Crystal & Symmetry & Method & Minimum eigenvalue of the hole effective-mass tensor [m_0] & Effective hole mass m$_h$* along the direction of largest mass [m_0] & m*$_{DOS}$,h [m_0] & Energy separation to the next band at the valence band maximum [eV] & Smallest energy separation to the next band among states near the valence band maximum [eV] \\
\hline
CaMgCu2As2 & P4/nmm & a calculation of effective masses (r2SCAN on HSE06's structure, without spin-orbit coupling) & 0.16 & 0.88 & 0.58 & 0.00 & 0.00 \\